{"formula": "the reaction H2* → 2 H* on Mo(110) precovered with 10.7 H per nm²", "case": "1.12 nm² cell", "xc": "rev-vdW-DF2", "remark": "this method missed its lab check on clean surfaces' barriers; the top lies below the separated reactants or products", "reverse activation energy relative to the separately adsorbed products [eV]": 1.09, "energy of the activated complex relative to the reactant in the gas phase [eV]": -0.19, "change in apparent activation energy relative to the clean surface, both measured from the gas phase [eV]": 0.15}